- NaBa₃TaS₆ (space group R-3c, no. 167), T/K = 300: r²SCAN+rVV10 lattice thermal conductivity 1.7 W/(m·K), lattice thermal conductivity without isotope scattering 1.7 W/(m·K), κ_lat (grain size 100 nm) 1.2 W/(m·K), phononic thermal diffusivity 1.1 mm²/s, C_V per unit volume 1.49 MJ/(m³ K), heat-capacity-weighted anharmonic linewidth (% of frequency) 3.1
- Ag3Hg2In3Te8 (space group P-4), at 300 K: r²SCAN+rVV10 κ_ph ∥ a 0.73 W/(m·K), LTC along the b-axis 0.73 W/(m·K), c-axis phonon thermal conductivity k_ph 0.57 W/(m·K)
- Cd₄OF₆ (space group P4₂/nmc, no. 137), T/K = 300: r2SCAN lattice thermal conductivity 3.2 W/(m·K), lattice thermal conductivity without isotope scattering 3.2 W/(m·K), κ_lat (grain size 100 nm) 2.4 W/(m·K), phononic thermal diffusivity 1.2 mm²/s, C_V per unit volume 2.65 MJ/(m³ K), heat-capacity-weighted anharmonic linewidth (% of frequency) 5.6
- LiSrSb (space group Pnma, no. 62), T/K = 300: r²SCAN+rVV10 lattice thermal conductivity 3.5 W/(m·K), lattice thermal conductivity without isotope scattering 3.5 W/(m·K), κ_lat (grain size 100 nm) 2.6 W/(m·K), phononic thermal diffusivity 2.4 mm²/s, C_V per unit volume 1.43 MJ/(m³ K), heat-capacity-weighted anharmonic linewidth (% of frequency) 1.9
- KNaTiO₃ (space group C2/c, no. 15), T/K = 300: r2SCAN κ_ph ∥ a 3.2 W/(m·K), LTC along the b-axis 3.0 W/(m·K), c-axis phonon thermal conductivity k_ph 6.1 W/(m·K)
- CaVF4 (space group I41md), at 300 K: r²SCAN+U κ_ph ∥ a 5.0 W/(m·K), LTC along the b-axis 5.0 W/(m·K), c-axis phonon thermal conductivity k_ph 7.2 W/(m·K)
- KGd2CuS4 (space group Cmcm), at 300 K: r2SCAN κ_ph ∥ a 4.5 W/(m·K), LTC along the b-axis 2.1 W/(m·K), c-axis phonon thermal conductivity k_ph 2.4 W/(m·K)
- BaLu2O4 (space group Pnma), at 300 K: r2SCAN κ_ph ∥ a 5.3 W/(m·K), LTC along the b-axis 11 W/(m·K), c-axis phonon thermal conductivity k_ph 4.7 W/(m·K)
- SrP (space group P-62m, no. 189), T/K = 600: r²SCAN+rVV10 lattice thermal conductivity 2.8 W/(m·K), lattice thermal conductivity without isotope scattering 2.8 W/(m·K), κ_lat (grain size 100 nm) 2.0 W/(m·K), phononic thermal diffusivity 1.9 mm²/s, C_V per unit volume 1.45 MJ/(m³ K), heat-capacity-weighted anharmonic linewidth (% of frequency) 3.3
- MgSiAsP (space group I2₁2₁2₁, no. 24), T/K = 300: r2SCAN lattice thermal conductivity 18 W/(m·K), lattice thermal conductivity without isotope scattering 18 W/(m·K), κ_lat (grain size 100 nm) 7.2 W/(m·K), phononic thermal diffusivity 11 mm²/s, C_V per unit volume 1.61 MJ/(m³ K), heat-capacity-weighted anharmonic linewidth (% of frequency) 0.59
- Zn₂AlAsO₆ (space group C2/c, no. 15), T/K = 300: r2SCAN κ_ph ∥ a 9.2 W/(m·K), LTC along the b-axis 11 W/(m·K), c-axis phonon thermal conductivity k_ph 13 W/(m·K)
- Gd₃NCl₆ (space group P-1, no. 2), T/K = 300: r2SCAN lattice thermal conductivity 0.61 W/(m·K), lattice thermal conductivity without isotope scattering 0.61 W/(m·K), κ_lat (grain size 100 nm) 0.55 W/(m·K), phononic thermal diffusivity 0.39 mm²/s, C_V per unit volume 1.57 MJ/(m³ K), heat-capacity-weighted anharmonic linewidth (% of frequency) 6.8
- YSbSe3 (space group P21/m), at 600 K: r²SCAN+rVV10 lattice thermal conductivity 1.6 W/(m·K), lattice thermal conductivity without isotope scattering 1.6 W/(m·K), κ_lat (grain size 100 nm) 1.2 W/(m·K), phononic thermal diffusivity 1.1 mm²/s, C_V per unit volume 1.45 MJ/(m³ K), heat-capacity-weighted anharmonic linewidth (% of frequency) 3.2
- CaAu₂O₄ (space group I4₁/a, no. 88), T/K = 300: r2SCAN lattice thermal conductivity 11 W/(m·K), lattice thermal conductivity without isotope scattering 11 W/(m·K), κ_lat (grain size 100 nm) 6.2 W/(m·K), phononic thermal diffusivity 4.5 mm²/s, C_V per unit volume 2.49 MJ/(m³ K), heat-capacity-weighted anharmonic linewidth (% of frequency) 1.1
- Cu₂CdSnSe₃S (space group Cm, no. 8), T/K = 300: r2SCAN κ_ph ∥ a 5.4 W/(m·K), LTC along the b-axis 4.8 W/(m·K), c-axis phonon thermal conductivity k_ph 4.9 W/(m·K)
- Cu₂Mg₇O₉ (space group P-1, no. 2), T/K = 300: r2SCAN κ_ph ∥ a 14 W/(m·K), LTC along the b-axis 10 W/(m·K), c-axis phonon thermal conductivity k_ph 11 W/(m·K)